Computed values

BaCuSi (100) [P4/nmm], 10.4 Å film by r²SCAN+SOC (remark: doubtful: it includes the strain energy of another functional's geometry) -> surface energy 0.73 J/m²
C4RuSr3 (010) [C2/m], 9.4 Å film by r²SCAN+SOC (remark: doubtful: it includes the strain energy of another functional's geometry) -> surface energy 1.21 J/m²
Co2Ir2Ru (10-10) [P-3m1], 6.9 Å film by DFT-r2SCAN (remark: doubtful: it includes the strain energy of another functional's geometry) -> surface energy 2.89 J/m²
Hf2N5Zr3 (110) [I4/mmm], 9.1 Å film by DFT-PBEsol -> surface energy 1.72 J/m²
CoNi2Pd (11-20) [P-6m2], 7.7 Å film by BEEF-vdW (remark: doubtful: it includes the strain energy of another functional's geometry) -> surface energy 1.83 J/m²
Al5Ni4Ti (101) [P4/mmm], 11.2 Å film by MEAM (force field) -> surface energy 2.07 J/m²
Ca2O4V (010) [Pbam], 13.7 Å film by PET-OMat-S (machine-learned potential) -> surface energy 1.19 J/m²
As2Zn (001) [P43212], 14.5 Å film by SCAN+rVV10 (remark: doubtful: it includes the strain energy of another functional's geometry) -> surface energy 0.53 J/m²
AgCrTi2 (110) [P4/mmm], 4.3 Å film by MS0 (remark: doubtful: it includes the strain energy of another functional's geometry) -> surface energy 2.04 J/m²
CaPZn (001) [C2/m], 6.3 Å film by DFT-r2SCAN -> surface energy 0.56 J/m²
C4HfNZr4 (110) [I4/mmm], 9.3 Å film by HISS (remark: doubtful: it includes the strain energy of another functional's geometry) -> surface energy 1.75 J/m²
Al2La3Mg (10-10) [P-3m1], 9.3 Å film by DFT-r2SCAN -> surface energy 0.94 J/m²
GaPdRu2Sc4 (11-20) [R-3m], 6.8 Å film by DFT-r2SCAN -> surface energy 1.64 J/m²
Al3Cu2Ta3 (11-20) [P3m1], 8.7 Å film by HISS (remark: doubtful: it includes the strain energy of another functional's geometry) -> surface energy 1.86 J/m²
Au2CuSc3Zn3 (10-10) [P-62m], 6.1 Å film by DFT-PBEsol -> surface energy 1.63 J/m²
Cd5Se2Te3 [Imm2], (100) surface, 6.7 Å film by DFT-HSE06 -> surface energy 0.28 J/m²
Cu2ZnSnSeTe3 [Cm], (010) surface, 4.2 Å film by PET-OMAD-S (machine-learned potential) -> surface energy 0.41 J/m²
AsBe2PSr (100) [I4mm], 5.6 Å film by DFT-PBEsol (remark: doubtful: the cells may differ in a second way, such as a distortion that only some of them made, so their differences needn't come from the stated change) -> surface energy 1.12 J/m²
Ag2SeSiTe2 (010) [Cmc21], 11.1 Å film by HISS (remark: doubtful: it includes the strain energy of another functional's geometry) -> surface energy 0.20 J/m²
AlS2Sn (11-20) [R-3m], 3.5 Å film by HISS (remark: doubtful: it includes the strain energy of another functional's geometry) -> surface energy 0.24 J/m²
AgNi2Sn (100) [Ama2], 6.6 Å film by PET-MAD-S 1.6 (machine-learned potential) -> surface energy 1.05 J/m²
BiIrTh (110) [F-43m], 4.8 Å film by DFT-PBEsol -> surface energy 1.06 J/m²
CSi3Sn2 (010) [Cm], 3.8 Å film by MS1 (remark: doubtful: it includes the strain energy of another functional's geometry) -> surface energy 0.83 J/m²
BFe2SiY (100) [I4mm], 5.6 Å film by DFT-r2SCAN -> surface energy 1.97 J/m²